Computed values

According to r2SCAN meta-GGA, Cd3Hg (R-3m) has a V/N of 22.7 Å3/atom.

According to r2SCAN meta-GGA, Fe3Ni3Ge2 (R3m) has a V/N of 11.7 Å3/atom.

According to r2SCANh, CaSr2GeH2 (Cmcm) has a V/N of 23.8 Å3/atom.

At the r2SCAN meta-GGA level, CoLa3 (Pnma) shows a V/N of 29.9 Å3/atom.